{"formula": "AlKO₆Ti₂", "sg": "C2/c", "xc": "HSE", "ΔEf [eV/atom]": -3.04}
{"formula": "FeH₆MgRb₂", "sg": "P3̄m1", "xc": "HSE", "ΔEf [eV/atom]": -0.25}
{"formula": "AcO₆OsRb₂", "sg": "Fm3̄m", "xc": "SevenNet-l3i5 (machine-learned potential)", "ΔEf [eV/atom]": -1.85}
{"formula": "BiCu₂Sc₂", "sg": "P4/mbm", "xc": "HSE", "remark": "doubtful: it includes the strain energy of another functional's geometry", "ΔEf [eV/atom]": -0.42}
{"formula": "Mg2Cd3Te5", "sg": "Imm2", "xc": "MACE-MPA-0 (machine-learned potential)", "ΔEf [eV/atom]": -0.65}
{"formula": "C₃N₂Zr₆", "sg": "C2/m", "xc": "GGA-PBEsol", "ΔEf [eV/atom]": -1.32}
{"formula": "AuBaNiSn₂", "sg": "P4/nmm", "xc": "r²SCAN", "ΔEf [eV/atom]": -0.51}
{"formula": "Ga₃Sr₂", "sg": "Fdd2", "xc": "HSE", "remark": "doubtful: it includes the strain energy of another functional's geometry", "ΔEf [eV/atom]": -0.41}
{"formula": "C₂Ge₅Sn", "sg": "Pmm2", "xc": "PET-OMat-S (machine-learned potential)", "ΔEf [eV/atom]": 0.49}
{"formula": "Au4Cu2ZrPbTe8", "sg": "Amm2", "xc": "SevenNet-0 (machine-learned potential)", "ΔEf [eV/atom]": -0.21}
{"formula": "CdPbSn₂Te₄", "sg": "Pmmm", "xc": "LDA", "remark": "doubtful: it includes the strain energy of another functional's geometry", "ΔEf [eV/atom]": -0.28}
{"formula": "Ge₂O₈SiSn", "sg": "Imm2", "xc": "WC", "ΔEf [eV/atom]": -1.83}
{"formula": "Al₂N₆NbW₃", "sg": "R3", "xc": "r²SCAN+SOC", "ΔEf [eV/atom]": -0.66}
{"formula": "ScTi2NbC4", "sg": "Imma", "xc": "GGA-PBEsol", "ΔEf [eV/atom]": -0.78}
{"formula": "GaIn₅P₄Sb₂", "sg": "Cm", "xc": "MACE-MPA-0 (machine-learned potential)", "ΔEf [eV/atom]": -0.18}
{"formula": "HfTaSe2Te2", "sg": "P2/m", "xc": "r²SCAN+D3(BJ)", "ΔEf [eV/atom]": -0.93}